First-principles data

TiSi<sub>2</sub> (titanium disilicide) (space group Cmcm), dissolved Sn, chemical potentials bounded by the elemental phases or spontaneous vacancy formation, competing compounds not considered; PBEsol on r2SCAN geometries (remark: the same calculation in r2SCAN missed its lab check); equilibrium activation energy of diffusion by Si vacancies, from its most stable site (Ti-rich) 0.54 eV; equilibrium activation energy of diffusion by Si vacancies, from its most stable site (Si-rich) 1.55 eV